Calculated properties

Q: What does GGA-PBE give for a neutral Cd-on-Te antisite (site 2 of 4) in monoclinic Cd1 Sn1 Te2 (space group P2/m) (simulation box of 24 atoms)?
A: The density of states within about 0.4 eV of the Fermi level is 0.285 states/eV per atom.

Task: estimate the DFT-LDA result for Si-site Ga (site 2 of 7) in monoclinic ordered Ge0.3Si0.7 (space group Cm) (sublattice concentration 1/21).
Answer: theoretical widest gap near the Fermi level 0.238 eV and theoretical gap between filled and empty levels 0.000 eV
Experiment gives Ge0.3Si0.7 (alloy, amorphous) an optical gap of 1.55 eV (film, hydrogenated (a-Si1-xGex:H), glow discharge).

Q: What does GGA-PBE give for the (010) surface plane of monoclinic ordered Sc0.25Ga0.25Al0.5N (space group Cm) (d_slab = 6.5 Å)?
A: The ionization potential is 5.08 eV.

Task: estimate the DFT-LDA result for rhombohedral As1 I6 Sb1 (space group R3) (remark: doubtful: it includes the strain energy of another functional's geometry).
Answer: energy of mixing from SbI3 and AsI3 in the R-3 structure 3.310 meV/atom

Task: estimate the DFT-LDA result for a sheet of GeAsSe (space group Pnna) (2 layers).
Answer: ionization potential 5.57 eV

Q: What does GGA-PBE give for a neutral missing Be atom in rhombohedral B1 Be2 Cs1 F2 O3 (space group R32) (simulation box of 36 atoms)?
A: The mean outward shift of the defect site's first shell of neighbours is 0.197 Å and the largest shift of a host atom is 0.376 Å.

Q: What does GGA-PBEsol give for Co-site Cu in ε-CoSi (sublattice concentration 1/16)?
A: The lattice constant a is 4.411 Å, the mean distance from the doped site to its 13 nearest neighbours is 2.546 Å and the change in volume per atom is 0.847 %.

Task: estimate the r2SCAN meta-GGA result for monoclinic C1 N4 Nb2 Si1 Zr4 (space group Cm) (remark: doubtful: it includes the strain energy of another functional's geometry).
Answer: energy of mixing from Zr2NbCN2 and Zr2NbSiN2 in the Cm structure 54.59 meV/atom

Q: What does DFT-LDA give for a neutral Nb-on-Ta antisite in hexagonal ordered Ta0.5Nb0.5C (space group P-6m2) (simulation box of 32 atoms)?
A: The mean outward shift of the defect site's first shell of neighbours is 0.010 Å and the largest shift of a host atom is 0.013 Å.

Q: What does r2SCAN meta-GGA give for ScTiBiAlO6 (space group R3) (remark: doubtful: it includes the strain energy of another functional's geometry)?
A: The energy of mixing from Sc2BiAlO6 and Ti2BiAlO6 in the R3 structure is 15.91 meV/atom.

Q: What does GGA-PBEsol give for a two-dimensional (2D) nanosheet of Mo1 Se1 Te1 (remark: doubtful)?
A: The mean electron effective mass is 0.59 electron masses.

Task: estimate the GGA-PBEsol result for the (100) surface plane of monoclinic Ge2 Mo1 Si2 Ta1 (space group C2/m) (d_slab = 8.1 Å).
Answer: mean distance to the nearest neighbour 2.584 Å, distance between the film's outermost nuclei 6.729 Å and shortest distance between two atoms 2.516 Å